## SrSc2S4 [I422]
PET-MAD-S 1.6 (machine-learned potential) results
lowest optical phonon frequency at Γ (imaginary shown as negative): 48.45 cm-1

## Zr3AlC [Pm-3m]
PET-OMat-S (machine-learned potential) results
lowest optical phonon frequency at Γ (imaginary shown as negative): 170.0 cm-1